First-principles data

## orthorhombic B₈CoFe (Pmn2₁, #31)
r2SCAN results
net magnetization: 0.15 Bohr magnetons per atom

## Zr5Ge2 (C2/c)
r2SCAN results
formation enthalpy: -0.58 eV/atom

## monoclinic ordered OsGa₀.₅Al₁.₅ (C2, #5)
r2SCAN results
net magnetization: 0.00 Bohr magnetons per atom

## trigonal CsSc₂Si₂Te₂ (P3̄m1, #164)
r2SCAN results
volume per atom: 26.7 Å^3/atom